DFT results

CaBeSi2As4 (I-4) by diffusion Monte Carlo on cohesion (with LDA's fixed nodes) → atomisation energy per atom calculated with diffusion QMC 3.49 eV atom⁻¹
LiCl·H₂O (No. 63) by diffusion Monte Carlo on cohesion (with LDA's fixed nodes) → atomisation energy per atom calculated with diffusion QMC 3.62 eV atom⁻¹
anti-Ruddlesden-Popper OSb₂Sr₄ (No. 139) by diffusion Monte Carlo on cohesion (with LDA's fixed nodes) → atomisation energy per atom calculated with diffusion QMC 3.84 eV atom⁻¹
Br₂CsS₃ (No. 2) by diffusion Monte Carlo on cohesion (with LDA's fixed nodes) → atomisation energy per atom calculated with diffusion QMC 2.69 eV atom⁻¹
monoclinic NaS₂Sb by diffusion Monte Carlo on cohesion (with LDA's fixed nodes) → atomisation energy per atom calculated with diffusion QMC 3.21 eV atom⁻¹
Mg5Se4S (Immm) by diffusion Monte Carlo on cohesion (with LDA's fixed nodes) → atomisation energy per atom calculated with diffusion QMC 3.65 eV atom⁻¹
C4H4N8 (P21/c) by diffusion Monte Carlo on cohesion (with LDA's fixed nodes) → atomisation energy per atom calculated with diffusion QMC 4.49 eV atom⁻¹
Ba₂CaP₂ (No. 72) by diffusion Monte Carlo on cohesion (with LDA's fixed nodes) → atomisation energy per atom calculated with diffusion QMC 3.69 eV atom⁻¹
rock-salt BaS by diffusion Monte Carlo on cohesion (with LDA's fixed nodes) → atomisation energy per atom calculated with diffusion QMC 4.89 eV atom⁻¹; vs observed: cohesive energy = 214.6 kcal/mol (rock salt)
BaMgNa₂O₈P₂ (No. 147) by diffusion Monte Carlo on cohesion (with LDA's fixed nodes) → atomisation energy per atom calculated with diffusion QMC 5.35 eV atom⁻¹
BaCaIN (No. 166) by diffusion Monte Carlo on cohesion (with LDA's fixed nodes) → atomisation energy per atom calculated with diffusion QMC 3.79 eV atom⁻¹
LiN₂P (No. 122) by diffusion Monte Carlo on cohesion (with LDA's fixed nodes) → atomisation energy per atom calculated with diffusion QMC 4.60 eV atom⁻¹
CCa₂F₂O₃ (No. 60) by diffusion Monte Carlo on cohesion (with LDA's fixed nodes) → atomisation energy per atom calculated with diffusion QMC 5.77 eV atom⁻¹
Ca₂F₂S (No. 164) by diffusion Monte Carlo on cohesion (with LDA's fixed nodes) → atomisation energy per atom calculated with diffusion QMC 5.13 eV atom⁻¹
Al5P3Se3 (Pmm2) by diffusion Monte Carlo on cohesion (with LDA's fixed nodes) → atomisation energy per atom calculated with diffusion QMC 4.11 eV atom⁻¹
Be₂GeP₄Si (No. 82) by diffusion Monte Carlo on cohesion (with LDA's fixed nodes) → atomisation energy per atom calculated with diffusion QMC 3.97 eV atom⁻¹
Al₄O₇Sr (No. 15) by diffusion Monte Carlo on cohesion (with LDA's fixed nodes) → atomisation energy per atom calculated with diffusion QMC 6.31 eV atom⁻¹
B₁₀CsH₄NaO₁₈ (No. 7) by diffusion Monte Carlo on cohesion (with LDA's fixed nodes) → atomisation energy per atom calculated with diffusion QMC 5.97 eV atom⁻¹
anti-bixbyite Mg₃N₂ by diffusion Monte Carlo on cohesion (with LDA's fixed nodes) → atomisation energy per atom calculated with diffusion QMC 3.72 eV atom⁻¹; vs observed: cohesive energy = 442.96 kcal/mol (enthalpy of atomisation at 298.15 K)
AlNaO₈S₂ (No. 12) by diffusion Monte Carlo on cohesion (with LDA's fixed nodes) → atomisation energy per atom calculated with diffusion QMC 4.71 eV atom⁻¹
LiHC₂O₂ (No. 2) by diffusion Monte Carlo on cohesion (with LDA's fixed nodes) → atomisation energy per atom calculated with diffusion QMC 5.26 eV atom⁻¹
CaC2O2N2 (R3c) by diffusion Monte Carlo on cohesion (with LDA's fixed nodes) → atomisation energy per atom calculated with diffusion QMC 5.95 eV atom⁻¹
CMgN₂ (No. 166) by diffusion Monte Carlo on cohesion (with LDA's fixed nodes) → atomisation energy per atom calculated with diffusion QMC 5.44 eV atom⁻¹
AlBCaO₄ (No. 37) by diffusion Monte Carlo on cohesion (with LDA's fixed nodes) → atomisation energy per atom calculated with diffusion QMC 6.38 eV atom⁻¹